First-principles data

PBEsol run on Ti2TaAl3 (space group Pmmm), (110) surface, 4.6 Å film finished: surface energy σ = 2.00 J m⁻²
PBE+D3(BJ) run on cubic cadmium sulfide (space group F-43m, cubic), (110)-oriented surface, film thickness 10.5 Å (remark: doubtful: it includes the strain energy of another functional's geometry) finished: surface energy σ = 0.54 J m⁻²
r2SCAN run on monoclinic Pb6S3SeTe2 (space group P2/m, monoclinic), (110)-oriented surface, film thickness 11.5 Å (remark: doubtful: it includes the strain energy of another functional's geometry) finished: surface energy σ = 0.34 J m⁻²
PW91 run on cubic copper (Cu) (space group Fm-3m, cubic), (111)-oriented surface, film thickness 4.1 Å (remark: doubtful: it includes the strain energy of another functional's geometry) finished: surface energy σ = 1.25 J m⁻² [experimental value: Cu (Fm-3m): mean surface energy 1.67 J/m²]
WC run on HfNbC2 (space group Pmmn), (010) surface, 6.9 Å film (remark: doubtful: it includes the strain energy of another functional's geometry) finished: surface energy σ = 1.86 J m⁻²
PBEsol run on wurtzite magnesium telluride (space group P63mc, hexagonal), (11-20)-oriented surface, film thickness 6.8 Å finished: surface energy σ = 0.36 J m⁻²
PET-OMat-S (machine-learned potential) run on θ-Al2O3 (space group C2/m), (100) surface, 11.5 Å film finished: surface energy σ = 0.62 J m⁻² [experimental value: Al2O3 (phase not stated): mean surface energy 0.905 J/m² (polycrystal)]
vdW-DF-C09 run on tetragonal TiZrSr2O6 (space group I4/m, tetragonal), (100)-oriented surface, film thickness 5.7 Å (remark: doubtful: it includes the strain energy of another functional's geometry) finished: surface energy σ = 1.30 J m⁻²
PBE run on monoclinic ordered Zr0.5Ti0.5O2 (space group C2, monoclinic), (100)-oriented surface, film thickness 7.3 Å (remark: doubtful: it includes the strain energy of another functional's geometry) finished: surface energy σ = 0.84 J m⁻²
PBEsol run on NbSiC2 (space group P63mc), (10-10) surface, 13.8 Å film (remark: doubtful: it includes the strain energy of another functional's geometry) finished: surface energy σ = 1.67 J m⁻²
r2SCAN run on rhombohedral Zr2CN (space group R-3m, rhombohedral), (11-20)-oriented surface, film thickness 9.8 Å finished: surface energy σ = 3.19 J m⁻²
LDA run on monoclinic ordered Si0.5Ge0.5O2 (space group P21, monoclinic), (100)-oriented surface, film thickness 4.4 Å (remark: doubtful: it includes the strain energy of another functional's geometry) finished: surface energy σ = 0.55 J m⁻²
PBE run on hexagonal titanium aluminide (TiAl) (space group P-6m2, hexagonal), (11-20)-oriented surface, film thickness 8.6 Å finished: surface energy σ = 1.50 J m⁻²
LDA run on rhombohedral Al2Ga2InSb5 (space group R3m, rhombohedral), (11-20)-oriented surface, film thickness 4.5 Å (remark: doubtful: it includes the strain energy of another functional's geometry) finished: surface energy σ = 0.51 J m⁻²
PBE run on rhombohedral AlGaO3 (space group R3c, rhombohedral), (11-20)-oriented surface, film thickness 4.9 Å (remark: doubtful: it includes the strain energy of another functional's geometry) finished: surface energy σ = 1.68 J m⁻²
PET-OMAD-S (machine-learned potential) run on rhombohedral Al3Ga2P4As (space group R3m, rhombohedral), (11-20)-oriented surface, film thickness 7.8 Å finished: surface energy σ = 0.90 J m⁻²
PBE run on hexagonal dihafnium sulfide (Hf2S) (space group P63/mmc, hexagonal), (10-10)-oriented surface, film thickness 8.8 Å finished: surface energy σ = 2.04 J m⁻²
PET-OMat-S (machine-learned potential) run on WC-type MoN (space group P-6m2), (11-20) surface, 8.6 Å film finished: surface energy σ = 1.71 J m⁻²
SCAN run on rhombohedral ordered KCl0.5I0.5 (space group R-3m, rhombohedral), (11-20)-oriented surface, film thickness 11.4 Å (remark: doubtful: it includes the strain energy of another functional's geometry) finished: surface energy σ = 0.22 J m⁻²
PBE run on orthorhombic Al2InP3 (space group Cmc21, orthorhombic), (100)-oriented surface, film thickness 12.0 Å finished: surface energy σ = 0.77 J m⁻²
optB86b-vdW run on ferroelectric orthorhombic hafnium oxide, (100)-oriented surface, film thickness 7.8 Å (remark: doubtful: it includes the strain energy of another functional's geometry) finished: surface energy σ = 1.70 J m⁻²
PBEsol+D3 run on rock-salt BaSe (space group Fm-3m), (110) surface, 11.6 Å film (remark: doubtful: it includes the strain energy of another functional's geometry) finished: surface energy σ = 0.78 J m⁻²
PET-MAD-S 1.6 (machine-learned potential) run on trigonal cadmium metaarsenate (CdAs2O6) (space group P-31m, trigonal), (11-20)-oriented surface, film thickness 7.3 Å finished: surface energy σ = 1.20 J m⁻²
PET-OMat-S (machine-learned potential) run on tetragonal TiBrCl (space group P4/nmm, tetragonal), (101)-oriented surface, film thickness 10.8 Å finished: surface energy σ = 0.04 J m⁻²